DFT results

At the r2SCAN level, La₂PtSi (Amm2, orthorhombic) shows a resistivity times mean free path along worst axis of 45.5 ×10⁻¹⁶ Ω m².

At the r2SCAN level, Ca2Pt3Si5 (Ibam) shows a reflectance (450 nm) of 42 %, a reflectance (550 nm) of 43 %, a reflectance (633 nm) of 50 % and a reflectance (650 nm) of 52 %.

At the r2SCAN level, Au3Sb (Pmmn) shows a reflectance (450 nm) of 68 %, a reflectance (550 nm) of 73 %, a reflectance (633 nm) of 75 % and a reflectance (650 nm) of 75 %.

According to r2SCAN, La₃Rh₂Ge₃ (Cmcm, orthorhombic) has a computed band gap of 0.00 eV.